DFT results

IrPtSi2 (P21/m), silver on the iridium site, 1 in 8 by PBEsol -> energy of substitution 2.3 eV
antiperovskite Ni3CdC, aluminum on the cadmium site, 1 in 8 by PET-OMAD-S (machine-learned potential) -> energy of substitution -1.3 eV
α-molybdenum diboride, sulfur on the boron site, 1 in 16 by optB88-vdW (remark: doubtful: it includes the strain energy of another functional's geometry) -> energy of substitution 2.8 eV
RuO2 (P42/mnm), Sb substituting for Ru, 1 in 8 by revPBE (remark: doubtful: it includes the strain energy of another functional's geometry) -> energy of substitution 0.5 eV
Nb2SC MAX phase (P63/mmc), boron on the carbon site, 1 in 8 by PBEsol -> energy of substitution -0.3 eV
alumina (R3m), germanium on the aluminum site (5-fold site), 1 in 14 by PBEsol (remark: doubtful: it includes the strain energy of another functional's geometry) -> energy of substitution 6.5 eV
half-Heusler LuNiSb, hafnium on the lutetium site, 1 in 8 by PBEsol -> energy of substitution 0.7 eV
rutile-type silica, fluorine on the oxygen site, 1 in 16 by r²SCAN -> energy of substitution 5.2 eV
BiSb3Se3Te3 (Cm), phosphorus on the selenium site (next to 3 Sb), 1 in 9 by PBE+D3(BJ) -> energy of substitution 1.2 eV
Ti3WAl8 (Amm2), zirconium on the titanium site (site 2 of 3), 1 in 9 by r²SCAN -> energy of substitution -0.1 eV
GeSi3O8 (Cmmm), P substituting for O (site 1 of 3), 1 in 16 by PBEsol -> energy of substitution 8.7 eV
SnSi4C5 (P3m1), boron on the carbon site (site 3 of 5), 1 in 20 by PET-MAD-S 1.6+D3(BJ) (machine-learned potential) -> energy of substitution 1.9 eV
titanium nitride (I4/mmm), fluorine on the nitrogen site, under +0.75% of biaxial strain in the (001) plane, 1 in 16 by PET-MAD-S 1.6 (machine-learned potential) -> energy of substitution -0.3 eV
HfPtS2Se2 (Imm2), Bi substituting for Hf, 1 in 4 by PBE -> energy of substitution 3.8 eV
Ge7Si5 (R3), phosphorus on the silicon site (site 1 of 5), 1 in 10 by r²SCAN -> energy of substitution 0.5 eV
In2GaAlSb4 (P3m1), magnesium on the indium site (site 1 of 2), under -2.4% of biaxial strain in the (0001) plane (on the ordered crystal's own axes), 1 in 8 by r²SCAN -> energy of substitution -0.3 eV
rocksalt zirconium carbide (Fm-3m), yttrium on the zirconium site, 1 in 16 by PBEsol -> energy of substitution 1.8 eV
AuCuAl2 (P21/m), Pd substituting for Au, 1 in 8 by PBEsol -> energy of substitution -0.7 eV
Mg2CdZnTe4 (P3m1), aluminum on the cadmium site, 1 in 4 by MACE-MPA-0 (machine-learned potential) -> energy of substitution 0.4 eV
α-calcium fluoride, selenium on the fluorine site, 1 in 16 by r²SCAN+D3(BJ) (remark: doubtful: it includes the strain energy of another functional's geometry) -> energy of substitution 8.7 eV
zinc metastannate (R32), antimony on the tin site, 1 in 8 by PBEsol (remark: doubtful: it includes the strain energy of another functional's geometry) -> energy of substitution 1.5 eV
Sn3SeTe2 (P-3m1), antimony on the selenium site, under -0.75% of biaxial strain in the (0001) plane ({111} on the underlying cubic axes), 1 in 4 by PBEsol -> energy of substitution 1.0 eV
Hf2TiCN2 (P3m1), P substituting for C, 1 in 4 by PET-OMat-S (machine-learned potential) -> energy of substitution 1.3 eV
Co3NiSi8 (Cmmm), gold on the cobalt site (site 2 of 2), 1 in 6 by PET-OMat-S (machine-learned potential) -> energy of substitution 2.0 eV